Simulation summary

1. Si(111) with one H bonded to every outermost Si atom, etch step (*Si)3SiF + HF(g) + HF(g) → (*Si)2SiF2 + *SiH + HF(g) (HF breaking the Si-Si back bond, with a second HF as the proton's relay), 1.15 nm² cell: HSE06-D3(BJ)//r2SCAN+rVV10 (remark: not checked against measurements) total adsorption energy of both molecules before reaction, negative if bound -0.65 eV, energy of the separated products relative to the separated reactants -0.41 eV, reaction energy with products still adsorbed, relative to the separated reactants -0.65 eV, ΔE_des of the gaseous product 0.24 eV
2. (101)-oriented α-cristobalite SiO2 with 4.9 single surface silanol groups per square nanometer, etch step (*O)2(*S)SiF + HF(g) + H2O(g) → (*O)2SiF2 + *SH + H2O(g) (HF breaking the Si-S back bond, with H2O as the proton's relay; S in place of one of the site's O neighbours), 1.63 nm² cell: RPBE//r2SCAN+rVV10 (remark: not checked against measurements) total adsorption energy of the two co-adsorbed reactants (negative for exothermic adsorption) -0.64 eV, E_rxn (non-interacting products minus non-interacting reactants) 0.62 eV, net energy change from separated reactants to separated products at the best site located 0.56 eV, relative energy of the adsorbed product state (separated reactants = 0) 0.56 eV, desorption energy E_des of the volatile product 0.06 eV